First-principles data

At the r2SCAN meta-GGA level, hexagonal La3IrIn3Sn2 (space group P-62m, #189) shows an absorptive part ε_2 of the interband dielectric function averaged from 800 to 2500 nm of 19.
According to r2SCAN meta-GGA, cubic NaHoPd6O8 (space group Pm-3, #200) has a mean atoms-in-molecules (AIM) charge on Na of 0.89 e, a mean atoms-in-molecules (AIM) charge on Ho of 2.18 e, a mean atoms-in-molecules (AIM) charge on Pd of 0.84 e and a mean atoms-in-molecules (AIM) charge on O of -1.02 e.
At the r2SCAN meta-GGA level, orthorhombic Ba4Au3In (space group Pmm2, #25) shows a resistivity × MFP, worst axis of 87.2 ×10⁻¹⁶ Ω m².
At the r2SCAN meta-GGA level, orthorhombic NbCoRh (space group Ima2, #46) shows a resistivity × MFP, worst axis of 40.4 ×10⁻¹⁶ Ω m².
According to r2SCAN meta-GGA, CaLaZn3 (space group Cmcm) has a modulus of elasticity in shear of 16.3 GPa, a Young's modulus of 43.3 GPa, a Poisson's ratio (μ) of 0.33, a ρ_calc of 5.15 g/cc, a bulk modulus B of 38.0 GPa and a universal anisotropy index A^U of 1.3.
According to r2SCAN meta-GGA, Y2IrAuGa4 (space group Amm2) has an interband ε_2 at 3 eV of 16 and an interband ε_2 at 5 eV of 9.8.
According to r2SCAN meta-GGA, trigonal BaUTeO6 (space group P-31c, #163) has a Te 5s electron count per atom (filled states) of 1.7, a VBM-referenced center of mass of the occupied Te 5s partial DOS of -7.80 eV, a Te 5p electron count per atom (filled states) of 1.6, a VBM-referenced center of mass of the occupied Te 5p partial DOS of -5.29 eV, an O 2p electron count per atom (filled states) of 4.8 and a VBM-referenced center of mass of the occupied O 2p partial DOS of -2.77 eV.
According to r2SCAN+U+rVV10 shifted to the HSE06 gap, monoclinic MnPdO4 (space group C2/m, #12) has a refractive index along a* (λ = 589 nm) of 2.42, a refractive index at 589 nm for light polarized along b of 3.09 and a refractive index n_c at 589 nm of 3.18.